At the HSE06 level, monoclinic CuNiF8 in C2/c, monoclinic shows a calculated band gap of 1.67 eV.

At the r2SCAN level, Co2RuBe3 in C2/m shows a largest atomic moment of 1.32 μB, a magnetisation of 0.00 T, a size of the spin polarisation at Fermi level of 0.00 % and a lead of parallel spins over the best other order of -22 meV per magnetic atom.